Calculated properties

Compound; Space group; Method; E(VB) − E(VB−1) [eV]
C₆H₈N₁₀S₂Zn; #2; r2SCAN+rVV10; 0.00
Cl₆Cs₃Cu₂K; #164; r2SCAN+rVV10; 0.00